First-principles data

Formula, Space group, System, Functional, Mean atomic volume [Å3/atom]
magnesium zinc oxide (Mg₂Zn₃O₅), Imm2, (010) in-plane biaxial strain of +0.5%, rigid-ion Morse (force field), 11.9